formula & symmetry & theory & remark & result \\
\hline
Ti7Au & P4/mmm & PET-OMAD-S (machine-learned potential) & doubtful: it relaxed to a cell whose proportions differ from the given one's by over 8% & C44 50.00 GPa; ν$_{VRH}$ 0.424; aggregate compressional wave velocity V$_{P}$ 4.496 km s⁻¹; polycrystalline shear wave velocity 1.637 km s⁻¹; elastic Debye temperature θ$_{D}$ 217.9 K \\
Cu$_{2}$TeCl$_{6}$ & No. 148 & PET-MAD-S 1.6+D3(BJ) (machine-learned potential) & - & C44 5.78 GPa; ν$_{VRH}$ 0.284 \\
CuTl$_{2}$PS$_{2}$ & No. 119 & PET-OMat-S (machine-learned potential) & - & C44 31.02 GPa; ν$_{VRH}$ 0.314; aggregate compressional wave velocity V$_{P}$ 3.602 km s⁻¹; polycrystalline shear wave velocity 1.877 km s⁻¹; elastic Debye temperature θ$_{D}$ 214.6 K \\
AlGaSSe$_{2}$ & No. 160 & PET-OMat-S+D3(BJ) (machine-learned potential) & - & C44 11.36 GPa; ν$_{VRH}$ 0.261 \\
In$_{2}$SeI$_{4}$ & No. 139 & PET-OMAD-S (machine-learned potential) & - & C44 7.52 GPa; ν$_{VRH}$ 0.243; aggregate compressional wave velocity V$_{P}$ 2.385 km s⁻¹; polycrystalline shear wave velocity 1.389 km s⁻¹; elastic Debye temperature θ$_{D}$ 137.2 K \\
InGa3VSb5 & R3m & PET-OMat-S (machine-learned potential) & - & C44 13.60 GPa; ν$_{VRH}$ 0.326; aggregate compressional wave velocity V$_{P}$ 3.531 km s⁻¹; polycrystalline shear wave velocity 1.794 km s⁻¹; elastic Debye temperature θ$_{D}$ 189.9 K \\
CsKTl$_{2}$Pb$_{2}$ & No. 99 & r2SCAN & - & C44 4.32 GPa; ν$_{VRH}$ 0.293; aggregate compressional wave velocity V$_{P}$ 1.802 km s⁻¹; polycrystalline shear wave velocity 0.976 km s⁻¹; elastic Debye temperature θ$_{D}$ 94.75 K \\
VIrGe & No. 216 & r2SCAN & - & C44 95.07 GPa; ν$_{VRH}$ 0.337; aggregate compressional wave velocity V$_{P}$ 5.345 km s⁻¹; polycrystalline shear wave velocity 2.650 km s⁻¹; elastic Debye temperature θ$_{D}$ 349.4 K \\
ZrW$_{2}$O$_{8}$ & No. 164 & PET-OMat-S+D3(BJ) (machine-learned potential) & doubtful: the cell is unstable against strain in DFT & C44 7.96 GPa; ν$_{VRH}$ 0.407 \\
RbAu3Si & R3m & PBEsol & - & C44 17.16 GPa; ν$_{VRH}$ 0.371; aggregate compressional wave velocity V$_{P}$ 3.038 km s⁻¹; polycrystalline shear wave velocity 1.377 km s⁻¹; elastic Debye temperature θ$_{D}$ 163.3 K \\
Mg$_{2}$Zn$_{2}$S$_{3}$Te & No. 156 & PBEsol & - & C44 15.84 GPa; ν$_{VRH}$ 0.344; aggregate compressional wave velocity V$_{P}$ 4.796 km s⁻¹; polycrystalline shear wave velocity 2.341 km s⁻¹; elastic Debye temperature θ$_{D}$ 275.2 K \\
CoNi$_{5}$ & No. 189 & EAM (force field) & - & C44 56.49 GPa; ν$_{VRH}$ 0.306; aggregate compressional wave velocity V$_{P}$ 5.407 km s⁻¹; polycrystalline shear wave velocity 2.858 km s⁻¹; elastic Debye temperature θ$_{D}$ 427.7 K \\